Simulation summary

At the hybrid DFT (HSE06) level, InGaBAlP4 (space group Pm) shows a calculated electronic band gap of 1.24 eV.
According to SCAN, the La-Cu compound La₂Cu (space group P-3m1) has an E_f of 0.04 eV/atom.
At the AM05 level, the Ti-Nb-Ru compound TiNbRu₂ (space group P4/mmm) shows an E_f of -0.45 eV/atom.
According to PET-OMAD-S (machine-learned potential), PbSi₂Ge₃ (space group P3m1) has a V/N of 24.3 A^3/atom.
According to DFT (LDA), 1T-VSe₂ (+4.5% shear strain between [1-100] and [11-20]) has a magnetic moment of 0.00 Bohr magnetons per atom.
At the SevenNet-0 (machine-learned potential) level, ordered CaPd₂Si₀.₅Ge₀.₅Bi (space group Amm2) shows a V/N of 22.2 A^3/atom.
According to r2SCAN+D3(BJ)-ATM, Cs₂PdTe₂ (cesium palladium telluride) (space group Immm) has a static k value of 9.4.
At the PET-OMAD-S (machine-learned potential) level, BeZnPb₂As₄ (beryllium zinc lead arsenide) (space group I-42m) (remark: without LO-TO splitting) shows a highest optical phonon frequency at Γ of 481 cm⁻¹.